First-principles data

Crystal  Space group  Case  Method  Result
Ni3Cd2Sn2  C2/m  (110) surface, 11.6 Å film  DFT (PBE)  density of states within about 0.2 eV of the Fermi level 0.655 states/eV per atom
zinc silicon nitride  R3m  -  DFT (PBE)  lowest optical phonon at the zone centre (negative if imaginary) 165.1 cm⁻¹